Relaxed structures from a DFT study of interstitial Cl in Ga3AlAs4 (P-43m)

They can include metastable forms and reference structures, such as a clean host or a free molecule. Learned potentials proposed many of the starting structures, and made any amorphous part.

A periodic cell (Al6As24ClGa18, charge -1), relaxed in r2SCAN:
49
Lattice="-5.6712 -5.6712 5.6712 -5.6712 5.6712 5.6712 -5.6712 0 -11.3425" pbc="T T T"
As -7.109 1.415 -7.1
Ga -8.541 -2.81 -5.703
Al -5.694 0.03 -5.657
Ga -8.531 2.777 -5.668
Al -11.359 0.005 -5.648
As -10.054 -4.232 -4.239
As -7.124 -1.293 -4.218
As -9.956 1.415 -4.242
As -4.25 1.416 -4.247
Ga -11.362 2.862 -2.878
Ga -11.396 -2.801 -2.819
Ga -5.643 -2.807 -2.801
Ga -2.834 0.014 -2.836
Ga -8.537 0.051 -2.786
Ga -5.673 2.774 -2.811
As -12.789 1.428 -1.575
As -15.588 -1.391 -1.396
As -9.966 -1.39 -1.388
As -4.236 -1.364 -1.375
As -7.083 1.419 -1.366
As -9.971 4.219 -1.362
As -7.114 -4.231 -1.302
Ga -8.533 -2.796 0.04
Al -5.674 0.015 0.043
Ga -8.46 2.861 0.035
Al -11.395 0.047 0.061
As -12.783 -1.58 1.443
As -7.086 -1.406 1.444
As -1.433 -1.385 1.402
Cl -12.706 1.366 1.36
As -4.265 1.453 1.43
As -9.767 1.426 1.461
As -7.063 4.275 1.454
Ga -5.678 -2.819 2.832
Ga -2.85 0.019 2.82
Ga -14.223 -0.038 2.868
Ga -8.446 0.011 2.886
Ga -5.664 2.858 2.877
As -7.104 -4.227 4.234
As -9.947 -1.397 4.25
As -4.29 -1.369 4.229
As -7.074 1.445 4.305
Ga -8.534 -2.821 5.649
Al -5.716 -5.643 5.659
Al -11.353 0.02 5.703
Ga -8.514 2.859 5.687
As -7.124 -1.418 7.065
As -9.946 1.442 7.077
Ga -8.536 0.01 8.443

A periodic cell (Al6As24ClGa18, charge +1), relaxed in r2SCAN with forces of up to 0.17 eV/Å left:
49
Lattice="-5.6712 -5.6712 5.6712 -5.6712 5.6712 5.6712 -5.6712 0 -11.3425" pbc="T T T"
As -7.143 1.422 -7.054
As -9.932 -1.406 -7.041
Al -11.356 0.019 -5.65
Al -5.601 0.104 -5.685
Ga -8.582 2.848 -5.652
Ga -8.325 -2.588 -5.623
As -6.937 -1.249 -4.192
As -9.952 1.421 -4.221
As -9.503 -3.676 -3.688
Ga -2.881 0.025 -2.877
Ga -14.211 0.009 -2.783
Ga -8.498 0.048 -2.812
Ga -11.354 2.845 -2.82
Ga -11.51 -2.718 -2.719
As -9.903 -1.376 -1.373
As -4.235 -1.411 -1.423
As -12.776 1.455 -1.36
As -7.095 1.453 -1.404
As -9.935 4.302 -1.425
As -6.938 -4.184 -1.263
Al -11.351 0.034 0.043
Al -5.688 -0.024 -0.046
Ga -8.537 2.856 -0.012
Ga -8.453 -2.781 0.052
Cl -15.516 0.378 0.416
As -4.26 1.35 1.347
As -9.91 -4.17 1.409
As -12.803 -1.374 1.436
As -9.917 1.427 1.428
As -7.128 4.25 1.406
As -1.509 -1.478 1.452
As -7.059 -1.373 1.461
Ga -5.775 2.672 2.688
Ga -11.37 -2.807 2.834
Ga -2.882 0.008 2.844
Ga -11.295 2.852 2.844
Ga -5.659 -2.827 2.857
Ga -8.529 -0.005 2.857
Ga -14.002 0.057 3.069
As -4.322 4.039 4.046
As -7.155 -4.224 4.207
As -9.943 -1.418 4.266
As -7.128 1.397 4.274
Al -6.068 5.265 5.281
Ga -8.54 -2.835 5.683
Ga -8.571 2.793 5.688
Al -11.292 -0.03 5.754
As -7.136 -1.377 7.093
As -9.935 1.405 7.149

A periodic cell (Al6As24ClGa18, atomic moments summing to 0.6 μB), relaxed in r2SCAN with forces of up to 0.15 eV/Å left:
49
Lattice="-5.6712 -5.6712 5.6712 -5.6712 5.6712 5.6712 -5.6712 0 -11.3425" pbc="T T T"
As -7.122 1.431 -7.086
As -9.925 -1.41 -7.044
Al -5.602 0.11 -5.701
Ga -8.575 2.843 -5.681
Ga -8.369 -2.636 -5.596
As -6.942 -1.233 -4.213
As -9.949 1.426 -4.233
As -9.3 -3.491 -3.483
Ga -2.883 0.014 -2.887
Ga -5.662 -2.801 -2.809
Ga -14.209 -0.023 -2.777
Ga -8.51 0.041 -2.808
Ga -11.372 2.832 -2.829
Ga -11.427 -2.711 -2.728
As -4.244 -1.412 -1.423
As -12.794 1.454 -1.362
As -7.104 1.454 -1.403
As -9.946 4.286 -1.434
As -6.956 -4.204 -1.255
As -9.942 -1.293 -1.311
Al -5.695 -0.027 -0.052
Ga -8.473 -2.758 0.03
Ga -8.556 2.851 -0.008
Al -11.381 0.079 0.087
Cl -15.561 0.403 0.42
As -4.246 1.324 1.323
As -9.905 -4.173 1.4
As -12.814 -1.387 1.435
As -7.126 4.234 1.401
As -7.064 -1.376 1.46
As -9.937 1.451 1.464
Ga -5.762 2.635 2.659
Ga -11.375 -2.816 2.823
Ga -2.866 -0.004 2.838
Ga -5.66 -2.833 2.859
Ga -8.543 -0.011 2.858
Ga -14.051 0.058 3.019
As -4.336 3.994 4.008
As -7.154 -4.247 4.197
As -9.95 -1.429 4.269
As -7.129 1.386 4.263
Al -6.009 5.255 5.269
Ga -8.524 -2.84 5.677
Al -5.684 0.013 5.686
Ga -8.575 2.784 5.68
Al -11.295 -0.029 5.759
As -7.116 -1.391 7.091
As -7.179 4.185 7.096
As -9.927 1.393 7.153

A periodic cell (Al6As24ClGa18, charge +1), relaxed in r2SCAN with forces of up to 0.20 eV/Å left:
49
Lattice="-5.6712 -5.6712 5.6712 -5.6712 5.6712 5.6712 -5.6712 0 -11.3425" pbc="T T T"
As -7.12 1.351 -7.095
Ga -8.534 -2.879 -5.676
Al -5.681 -0.028 -5.676
Ga -8.577 2.734 -5.68
Al -11.293 -0.08 -5.608
As -9.928 -4.367 -4.348
As -7.125 -1.425 -4.268
As -4.278 1.385 -4.255
As -9.933 1.35 -4.218
As -12.73 4.255 -4.237
Ga -11.436 -3.042 -3.006
Ga -5.689 2.805 -2.857
Ga -8.531 -0.035 -2.804
Ga -2.826 0.018 -2.84
Ga -11.322 2.803 -2.849
Ga -5.813 -2.748 -2.729
As -9.984 -1.672 -1.648
As -12.819 1.414 -1.495
As -4.225 -1.398 -1.386
As -7.104 1.409 -1.382
As -9.929 4.226 -1.404
Al -11.748 -0.454 -0.441
Ga -8.565 -2.863 -0.003
Al -5.674 -0.002 0.028
Ga -8.344 3.024 0.016
Cl -9.881 0.24 0.515
As -12.866 -1.532 1.411
As -7.113 -1.42 1.423
As -4.247 1.387 1.418
As -6.955 4.367 1.452
As -9.496 1.939 1.955
Ga -5.69 -2.857 2.82
Ga -2.852 -0.051 2.838
Ga -14.211 -0.034 2.812
Ga -5.626 2.817 2.826
Ga -8.305 0.011 3.063
As -7.095 -4.259 4.249
As -4.265 -1.464 4.248
As -9.933 -1.415 4.219
As -4.234 4.216 4.229
As -12.802 1.381 4.258
As -6.932 1.454 4.4
Ga -8.543 -2.861 5.643
Al -11.28 0.048 5.633
Al -5.687 5.606 5.602
Ga -8.466 2.85 5.708
As -7.131 -1.465 7.06
As -9.918 1.447 7.057
Ga -8.555 -0.014 8.447

A periodic cell (Al6As24ClGa18, charge +1), relaxed in r2SCAN with forces of up to 0.13 eV/Å left:
49
Lattice="-5.6712 -5.6712 5.6712 -5.6712 5.6712 5.6712 -5.6712 0 -11.3425" pbc="T T T"
As -7.079 1.404 -7.106
As -9.874 -1.345 -7.039
Ga -8.473 2.932 -5.794
Ga -8.506 -2.743 -5.651
Al -5.634 -0.014 -5.708
As -9.949 1.587 -4.426
As -9.859 -4.277 -4.305
As -7.052 -1.396 -4.247
As -4.24 1.327 -4.197
Ga -8.503 0.199 -3.095
Ga -11.407 -2.982 -2.981
Ga -11.337 2.889 -2.875
Ga -2.795 -0.069 -2.796
As -10.434 -0.976 -2.017
As -7.091 1.41 -1.468
As -12.86 1.562 -1.482
As -4.231 -1.44 -1.399
As -9.895 4.253 -1.447
Cl -8.899 -1.32 -0.405
Al -11.502 0.172 -0.07
Al -16.972 -0.022 -0.026
Al -5.663 -0.025 -0.019
Ga -8.484 2.834 -0.031
Ga -8.022 -3.288 0.438
As -12.711 -1.41 1.353
As -1.405 -1.389 1.388
As -9.918 1.409 1.365
As -4.244 1.42 1.38
As -7.063 4.244 1.387
As -6.855 -1.471 1.611
Ga -11.313 -2.828 2.814
Ga -14.145 -0.029 2.809
Ga -8.482 -0.024 2.799
Ga -2.829 0.008 2.797
Ga -11.286 2.847 2.828
Ga -5.65 2.831 2.796
Ga -5.488 -2.9 2.979
As -9.874 -1.445 4.215
As -12.65 1.334 4.207
As -7.103 1.444 4.201
As -7.042 -4.279 4.259
Ga -8.486 -2.86 5.628
Al -5.687 0.059 5.614
Al -11.263 -0.058 5.652
Ga -8.477 2.838 5.665
As -7.077 -1.398 7.022
As -9.889 1.419 7.055
Ga -8.488 0.026 8.448
As -9.906 -1.377 9.834

A periodic cell (Al6As24ClGa18, atomic moments summing to 0.6 μB), relaxed in r2SCAN with forces of up to 0.18 eV/Å left:
49
Lattice="-5.6712 -5.6712 5.6712 -5.6712 5.6712 5.6712 -5.6712 0 -11.3425" pbc="T T T"
As -7.04 1.351 -7.109
Ga -8.512 -2.873 -5.679
Al -5.63 -0.059 -5.683
Ga -8.106 2.421 -5.212
As -9.945 -4.27 -4.266
As -7.074 -1.465 -4.276
As -4.235 1.382 -4.251
As -12.726 -1.423 -4.238
As -9.924 1.252 -4.152
Ga -2.806 -0.014 -2.874
Ga -11.362 2.787 -2.864
Ga -11.309 -2.839 -2.823
Ga -8.472 -0.131 -2.767
Ga -5.506 2.751 -2.663
As -4.259 -1.405 -1.5
As -9.94 4.201 -1.471
As -9.918 -1.48 -1.361
As -12.78 1.362 -1.425
As -7.075 1.355 -1.398
Cl -14.959 -1.377 -0.116
Ga -8.57 2.772 -0.068
Ga -8.494 -2.877 0.026
Al -11.358 -0.071 0.017
Al -5.654 -0.054 -0.009
As -7.166 4.197 1.309
As -7.091 -1.43 1.416
As -9.94 1.367 1.403
As -4.213 1.355 1.381
As -12.538 -1.511 1.634
Ga -5.761 2.681 2.687
Ga -5.674 -2.841 2.814
Ga -2.808 -0.059 2.808
Ga -14.166 -0.048 2.819
Ga -8.516 -0.035 2.835
Ga -11.339 2.791 2.816
As -7.17 -4.167 4.246
As -4.23 -1.448 4.23
As -12.776 1.403 4.242
As -7.084 1.376 4.247
As -9.892 -1.382 4.352
Al -5.715 -5.628 5.562
Al -5.645 -0.048 5.645
Ga -8.486 2.912 5.555
Ga -8.508 -2.792 5.714
Al -11.368 0.018 5.695
As -9.914 1.554 6.946
As -7.046 4.241 7.016
Ga -8.509 0.104 8.336
As -10.626 -0.852 9.031

A periodic cell (Al6As24ClGa18, charge +1), relaxed in r2SCAN with forces of up to 0.20 eV/Å left:
49
Lattice="-5.6712 -5.6712 5.6712 -5.6712 5.6712 5.6712 -5.6712 0 -11.3425" pbc="T T T"
As -7.114 1.393 -7.064
Ga -8.995 -3.316 -6.137
Ga -8.537 2.835 -5.686
Al -5.517 0.19 -5.639
Cl -7.071 -2.211 -5.475
As -9.986 1.43 -4.288
As -10.026 -4.334 -4.228
As -6.679 -0.877 -3.692
Ga -2.821 0.002 -2.852
Ga -11.413 -2.839 -2.841
Ga -11.377 2.831 -2.82
Ga -8.673 0.122 -2.738
As -12.84 1.194 -1.644
As -7.12 -4.23 -1.448
As -9.995 -1.416 -1.418
As -7.088 1.463 -1.391
As -9.934 4.279 -1.401
As -4.147 -1.374 -1.305
Ga -8.465 -2.747 -0.049
Al -11.424 0.009 -0.01
Al -5.646 0.043 0.017
Ga -8.527 2.868 0.025
As -9.802 -4.113 1.433
As -12.792 -1.428 1.401
As -7.116 -1.339 1.364
As -4.248 1.433 1.441
As -9.994 1.459 1.403
As -7.099 4.253 1.415
Ga -5.783 -2.834 2.735
Ga -11.353 -2.808 2.821
Ga -14.181 -0.022 2.817
Ga -8.569 0.013 2.805
Ga -2.852 -0.034 2.835
Ga -5.71 2.815 2.836
Ga -11.21 2.856 3.026
As -7.095 -4.27 4.225
As -9.955 -1.407 4.241
As -4.392 -1.429 4.151
As -7.129 1.396 4.237
As -4.305 4.224 4.246
Ga -8.546 -2.885 5.603
Al -11.394 -0.002 5.635
Al -5.732 -0.029 5.657
Ga -8.484 2.789 5.718
Al -5.748 5.612 5.668
As -7.127 -1.505 7.003
As -9.994 1.405 7.043
As -7.119 4.216 7.115
Ga -8.63 -0.161 8.331

A periodic cell (Al6As24ClGa18, charge +1), relaxed in r2SCAN with forces of up to 0.13 eV/Å left:
49
Lattice="-5.6712 -5.6712 5.6712 -5.6712 5.6712 5.6712 -5.6712 0 -11.3425" pbc="T T T"
As -7.106 1.414 -7.115
As -9.928 4.194 -7.048
Ga -8.546 -2.854 -5.694
Ga -8.507 2.813 -5.652
Al -11.316 5.64 -5.668
Al -5.779 0.093 -5.579
As -9.959 1.171 -4.49
As -7.122 -1.441 -4.266
As -9.913 -4.281 -4.231
Ga -11.814 2.338 -3.319
Ga -5.595 -2.757 -2.884
Ga -11.343 -2.85 -2.85
Ga -8.554 -0.022 -2.842
Ga -2.777 0.026 -2.816
Cl -9.862 3.157 -2.414
As -4.238 -1.362 -1.461
As -6.93 -4.118 -1.392
As -9.938 -1.442 -1.423
As -12.863 1.307 -1.413
As -7.112 1.432 -1.425
As -9.468 4.768 -0.907
Ga -8.488 -2.815 -0.009
Al -11.332 -0.014 -0.021
Al -5.687 -0.004 -0.026
Ga -8.304 2.861 0.208
As -1.496 -1.421 1.333
As -9.891 -4.229 1.438
As -12.754 -1.41 1.441
As -7.087 -1.414 1.406
As -9.918 1.442 1.381
As -4.259 1.38 1.409
As -6.925 4.287 1.553
Ga -5.683 -2.897 2.763
Ga -8.535 -0.018 2.803
Ga -2.864 -0.036 2.837
Ga -11.333 -2.824 2.858
Ga -13.976 0.205 2.852
Ga -5.608 2.764 2.9
As -4.268 -1.515 4.163
As -7.127 1.385 4.218
As -7.048 -4.253 4.273
As -9.908 -1.438 4.254
Al -5.764 -0.177 5.509
Ga -8.565 2.831 5.59
Ga -8.513 -2.879 5.671
Al -11.296 -0.01 5.657
As -7.115 -1.469 7.081
As -9.901 1.388 7.059
Ga -8.577 -0.096 8.498

A periodic cell (Al6As24ClGa18, atomic moments summing to 0.6 μB), relaxed in r2SCAN with forces of up to 0.12 eV/Å left:
49
Lattice="-5.6712 -5.6712 5.6712 -5.6712 5.6712 5.6712 -5.6712 0 -11.3425" pbc="T T T"
As -7.289 1.201 -7.1
Al -5.709 -0.043 -5.69
Ga -8.548 2.791 -5.685
Ga -8.512 -2.842 -5.646
As -9.939 -4.32 -4.276
As -4.32 1.397 -4.261
As -7.1 -1.43 -4.224
As -9.976 1.376 -4.232
Ga -11.849 -3.276 -3.232
Ga -8.412 0.1 -2.859
Ga -14.18 -0.053 -2.832
Ga -2.917 -0.046 -2.835
Ga -11.382 2.816 -2.818
Ga -5.698 -2.785 -2.739
Cl -11.437 -1.634 -1.712
As -12.772 1.407 -1.388
As -7.021 1.531 -1.429
As -9.951 4.228 -1.414
As -4.306 -1.396 -1.336
As -9.124 -0.813 -0.749
Al -5.77 0 0.034
Ga -8.528 2.833 0.019
Ga -8.425 -2.932 0.12
Al -11.294 0.078 0.092
As -12.798 -1.4 1.383
As -4.332 1.39 1.423
As -7.126 4.251 1.432
As -7.038 -1.467 1.541
As -9.951 1.52 1.538
Ga -11.351 -2.753 2.785
Ga -3.005 -0.155 2.808
Ga -5.711 2.826 2.841
Ga -5.689 -2.934 2.919
Ga -14.202 -0.041 2.859
Ga -8.5 0.018 2.853
As -9.98 -1.376 4.199
As -4.276 4.215 4.244
As -7.16 -4.336 4.258
As -4.328 -1.513 4.311
As -12.776 1.388 4.265
As -7.103 1.417 4.284
Ga -8.682 -2.906 5.538
Al -5.717 -0.051 5.68
Al -11.367 -0.017 5.692
Ga -8.551 2.81 5.69
Al -5.705 5.605 5.657
As -7.29 -1.49 6.896
As -9.944 1.383 7.119
As -7.127 4.214 7.097

A periodic cell (Al6As24ClGa18, atomic moments summing to 0.6 μB), relaxed in r2SCAN with forces of up to 0.23 eV/Å left:
49
Lattice="-5.6712 -5.6712 5.6712 -5.6712 5.6712 5.6712 -5.6712 0 -11.3425" pbc="T T T"
As -7.043 -1.368 -9.901
As -7.099 1.414 -7.073
Cl -9.373 -1.399 -5.683
Al -5.654 -0.02 -5.634
Ga -8.496 2.856 -5.65
Ga -8.102 -3.211 -5.193
As -9.938 1.452 -4.249
As -9.907 -4.381 -4.119
As -6.853 -1.469 -4.032
Ga -11.357 -2.83 -2.848
Ga -14.145 0.001 -2.839
Ga -8.472 0.005 -2.836
Ga -2.812 0.024 -2.813
Ga -11.296 2.893 -2.807
As -9.923 -1.424 -1.464
As -15.558 -1.408 -1.427
As -12.697 1.407 -1.42
As -7.078 1.45 -1.417
As -4.202 -1.336 -1.317
As -9.893 4.238 -1.34
Ga -8.556 -2.846 -0.056
Al -16.961 0.001 -0.01
Al -11.286 -0.017 -0.004
Al -5.68 0.057 0.031
Ga -8.475 2.833 0.044
As -7.158 -1.427 1.319
As -4.23 1.591 1.294
As -9.915 -4.251 1.426
As -12.726 -1.408 1.42
As -9.895 1.421 1.431
As -7.077 4.289 1.429
Ga -5.745 -2.934 2.686
Ga -2.823 0.153 2.681
Ga -11.316 -2.823 2.832
Ga -8.464 0.039 2.809
Ga -5.663 2.877 2.829
Ga -14.121 -0.077 2.933
Ga -11.162 2.804 3.008
As -4.91 -0.833 3.395
As -9.905 -1.356 4.188
As -7.051 -4.232 4.265
As -12.722 1.41 4.291
As -7.154 1.55 4.265
Ga -8.477 -2.72 5.579
Al -5.709 0.077 5.582
Al -11.309 -0.01 5.676
Ga -8.494 2.929 5.723
As -7.053 -1.38 7.043
As -9.871 1.405 7.061

A periodic cell (Al12As48ClGa36, charge -1), relaxed in r2SCAN:
97
Lattice="5.6712 11.3425 5.6712 5.6712 5.6712 -11.3425 -5.6712 11.3425 -5.6712" pbc="T T T"
As 1.307 18.423 -15.587
Ga 2.813 16.951 -14.159
As 4.248 12.726 -12.733
As 1.375 15.567 -12.716
As 4.246 18.424 -12.65
As 4.248 24.115 -12.74
Ga 2.846 8.507 -11.338
Al 5.661 11.334 -11.319
Ga 2.839 14.162 -11.343
Al -0.018 17.025 -11.34
Al 5.674 16.997 -11.314
Ga 2.823 19.837 -11.295
Al 5.647 22.674 -11.328
As 4.238 9.933 -9.91
As 1.436 12.746 -9.939
As -1.427 15.617 -9.944
As 4.249 15.578 -9.917
As 1.407 18.407 -9.903
As 4.241 21.265 -9.902
As 7.045 24.074 -9.907
Ga 0.003 14.183 -8.579
Ga 2.838 5.67 -8.497
Ga 0.013 8.516 -8.498
Ga 5.631 8.505 -8.497
Ga 2.82 11.333 -8.49
Ga 8.505 11.375 -8.5
Ga 5.675 14.17 -8.515
Ga 2.818 16.974 -8.493
Ga -0.005 19.83 -8.51
Ga 5.673 19.838 -8.505
Ga 2.826 22.679 -8.488
Ga 8.5 22.679 -8.504
Ga 5.651 25.51 -8.486
As -1.423 12.757 -7.26
As 4.234 7.095 -7.072
As 1.397 9.942 -7.061
As 7.098 9.91 -7.092
As 4.283 12.743 -7.107
As 1.402 15.563 -7.074
As 7.089 15.59 -7.087
As 4.251 18.408 -7.103
As 1.405 21.253 -7.085
As 7.087 21.258 -7.085
As 4.241 24.089 -7.07
Ga 2.817 8.51 -5.668
Al 5.681 11.319 -5.682
Ga -2.854 14.18 -5.713
Ga 2.911 14.181 -5.684
Ga 8.494 14.172 -5.651
Al 0.006 17.04 -5.674
Al 5.695 17.031 -5.674
Al 11.311 16.999 -5.674
Ga 2.843 19.832 -5.686
Al 5.676 22.675 -5.668
Al -0.048 11.378 -5.626
As 1.434 7.062 -4.257
As 4.276 9.901 -4.262
Cl -1.348 12.684 -4.319
As 1.591 12.76 -4.252
As 4.289 15.618 -4.265
As 1.43 18.436 -4.251
As 4.258 21.241 -4.278
As -1.428 9.741 -4.249
As 7.075 12.742 -4.248
As 9.912 15.584 -4.244
As -1.417 15.696 -4.249
As 7.101 18.438 -4.248
Ga 2.823 22.67 -2.903
Ga -0.007 2.84 -2.835
Ga 2.837 5.663 -2.832
Ga 0.003 8.425 -2.823
Ga 2.902 11.328 -2.828
Ga 0.048 14.183 -2.815
Ga 5.669 14.175 -2.835
Ga 2.849 17.005 -2.843
Ga 0.015 19.852 -2.816
As 1.382 4.282 -1.431
As 4.247 7.094 -1.419
As 1.405 9.927 -1.441
As 4.271 12.758 -1.393
As 1.441 15.628 -1.382
As 7.086 15.591 -1.416
As 4.265 18.411 -1.438
As 1.436 21.269 -1.405
Ga 2.821 8.516 -0.016
Al 5.664 11.329 0.005
Ga 2.842 14.182 0.01
Ga 8.499 14.176 0.007
Al 5.673 17.008 -0.002
Ga 2.814 19.765 -0.002
As 1.414 7.099 1.412
As 4.253 9.908 1.421
As 1.425 12.752 1.421
As 7.058 12.758 1.4
As 4.255 15.6 1.418
Ga 2.837 11.335 2.834
As 4.247 12.754 4.246

A periodic cell (Al12As48ClGa36, charge +1), relaxed in r2SCAN:
97
Lattice="5.6712 11.3425 5.6712 5.6712 5.6712 -11.3425 -5.6712 11.3425 -5.6712" pbc="T T T"
As 1.841 18.983 -15.047
Ga 2.842 11.342 -14.169
Ga 0.021 14.183 -14.187
Ga 3.015 17.055 -13.935
As 4.243 12.772 -12.751
As 1.41 15.632 -12.752
As 4.242 24.087 -12.757
Al 0.006 11.359 -11.348
Al 5.66 11.357 -11.335
Ga 2.829 14.193 -11.336
Al -0.009 17.024 -11.322
Ga 2.861 19.859 -11.286
As 4.206 9.948 -9.941
As 1.404 12.773 -9.931
As -1.433 15.603 -9.92
As 4.268 15.597 -9.928
As 1.421 18.43 -9.92
As 4.272 21.291 -9.901
Ga -0.01 8.526 -8.495
Ga 2.801 11.361 -8.5
Ga -0.028 14.162 -8.513
Ga 5.662 14.163 -8.51
Ga 2.849 17.009 -8.515
Ga 8.479 16.992 -8.532
Ga 5.683 19.848 -8.501
Ga 0.005 19.854 -8.509
Ga 2.846 22.695 -8.489
Ga 5.508 8.61 -8.395
As 4.201 7.068 -7.06
As 1.396 9.943 -7.073
As 7.114 9.937 -7.057
As 4.254 12.747 -7.089
As -1.458 12.774 -7.057
As 1.434 15.56 -7.13
As 7.072 15.583 -7.092
As 4.263 18.432 -7.097
As 9.864 18.444 -7.132
As 1.422 21.273 -7.088
As 7.085 21.275 -7.086
As 4.263 24.126 -7.085
Ga 2.834 2.845 -5.673
Al -0.001 5.671 -5.661
Al 5.651 11.336 -5.656
Al -0.018 11.363 -5.654
Ga 8.439 14.12 -5.673
Ga 2.84 14.174 -5.673
Al 0.09 17.039 -5.75
Al 5.661 17.007 -5.68
Ga 8.465 19.838 -5.659
Ga 2.874 19.882 -5.686
Ga 2.796 8.514 -5.649
Ga -2.651 14.416 -5.635
Cl -4.177 11.72 -5.273
As 4.247 9.914 -4.254
As 1.423 12.763 -4.25
As 4.26 15.591 -4.258
As 1.498 18.387 -4.339
As 7.052 18.434 -4.25
As 4.271 21.297 -4.252
As 1.389 7.094 -4.237
As -1.465 9.968 -4.244
As 7.059 12.725 -4.235
As 9.836 15.527 -4.236
As -1.249 15.742 -4.201
Ga -0.063 19.677 -3.018
Ga 0.03 2.82 -2.826
Ga 2.824 5.679 -2.833
Ga -0.038 8.524 -2.847
Ga 2.839 11.341 -2.835
Ga 0.081 14.207 -2.804
Ga 5.663 14.174 -2.834
Ga 2.869 17.02 -2.831
Ga 8.46 17.021 -2.844
Ga 2.799 22.671 -2.844
As 1.357 21.048 -1.644
As 1.416 4.262 -1.384
As 4.263 7.085 -1.429
As 1.412 9.915 -1.437
As 4.255 12.754 -1.415
As 1.469 15.625 -1.384
As 7.073 15.594 -1.414
As 4.266 18.444 -1.401
As -1.259 12.825 -1.269
Ga 2.822 8.493 -0.032
Al 5.667 11.334 -0.007
Ga 2.87 14.18 0.021
Al 0.006 17.017 0.003
Ga 2.797 19.847 -0.018
Al 0.084 11.317 0.06
As 1.416 7.085 1.412
As 4.231 9.907 1.38
As 1.446 12.772 1.434
As 7.084 12.755 1.405
As 4.277 15.598 1.445
As 1.421 18.427 1.421
Ga 2.837 5.687 2.836
Al 5.286 10.923 5.271

A periodic cell (Al12As48ClGa36, atomic moments summing to 0.6 μB), relaxed in r2SCAN:
97
Lattice="5.6712 11.3425 5.6712 5.6712 5.6712 -11.3425 -5.6712 11.3425 -5.6712" pbc="T T T"
As 2.049 19.187 -14.853
Ga 0.022 14.192 -14.195
Ga 2.836 22.682 -14.165
Ga 2.988 17.08 -13.995
As 4.253 12.766 -12.758
As 1.423 15.633 -12.766
Al 0.018 11.35 -11.351
Ga 2.835 14.194 -11.353
Al 5.672 11.349 -11.34
Ga -2.828 14.186 -11.337
Al 0.006 17.025 -11.332
Ga 2.863 19.879 -11.313
As 4.239 9.938 -9.931
As 1.424 12.763 -9.943
As -1.415 15.604 -9.923
As 4.277 15.589 -9.935
As 1.43 18.442 -9.926
As 4.277 21.291 -9.901
Ga 0.006 8.518 -8.5
Ga 2.82 11.35 -8.506
Ga -0.022 14.139 -8.526
Ga 5.663 14.154 -8.509
Ga 2.854 17.006 -8.531
Ga 5.695 19.851 -8.505
Ga 2.856 22.699 -8.486
Ga 5.595 8.612 -8.394
As 1.43 15.558 -7.153
As 4.233 7.077 -7.076
As 1.407 9.942 -7.076
As -1.451 12.759 -7.074
As 4.246 12.754 -7.081
As 7.081 15.577 -7.101
As 4.272 18.428 -7.109
As 9.877 18.423 -7.129
As 1.431 21.268 -7.091
As 7.104 21.269 -7.085
As 4.276 24.127 -7.082
As 7.083 10.009 -6.989
Al 0.094 17.032 -5.768
Al 0.007 5.682 -5.661
Ga 2.816 8.506 -5.666
Al -0.014 11.36 -5.659
Ga 8.45 14.122 -5.672
Ga 2.829 14.181 -5.68
Al 5.669 17 -5.688
Ga 8.497 19.834 -5.658
Ga 2.892 19.88 -5.69
Al 5.642 11.388 -5.606
Ga -2.674 14.355 -5.619
Cl -4.197 11.734 -5.256
As 1.514 18.369 -4.369
As 4.237 9.926 -4.252
As -1.456 9.959 -4.252
As 9.847 15.532 -4.255
As 4.266 15.587 -4.262
As 7.067 18.426 -4.261
As 1.406 7.096 -4.243
As 1.419 12.769 -4.249
As 7.068 12.758 -4.204
As -1.249 15.75 -4.226
As 4.281 21.294 -4.25
Ga -0.05 19.649 -3.046
Ga -0.033 8.521 -2.859
Ga 0.031 2.814 -2.819
Ga -2.823 5.672 -2.834
Ga 2.825 5.667 -2.836
Ga 5.674 8.517 -2.846
Ga 2.83 11.344 -2.829
Ga 0.058 14.216 -2.808
Ga 5.673 14.198 -2.812
Ga 2.874 17.016 -2.838
Ga 8.486 17.024 -2.847
Ga 2.791 22.656 -2.839
As 1.351 21.008 -1.681
As 1.428 4.249 -1.385
As 4.268 7.08 -1.442
As 1.403 9.917 -1.435
As 4.259 12.758 -1.414
As 1.469 15.624 -1.391
As 7.091 15.611 -1.401
As -1.425 18.417 -1.424
As 4.267 18.445 -1.409
As -1.255 12.81 -1.27
Ga 2.819 8.484 -0.046
Al 5.668 11.325 -0.01
Ga 2.873 14.186 0.019
Al 0.007 17.019 -0.003
Ga 2.795 19.857 -0.029
Al 0.088 11.326 0.066
As 1.424 7.08 1.414
As 4.23 9.89 1.368
As 1.46 12.771 1.437
As 7.084 12.75 1.4
As 4.288 15.599 1.441
As 1.422 18.428 1.415
Ga 2.824 11.317 2.81
Al 5.359 10.919 5.271
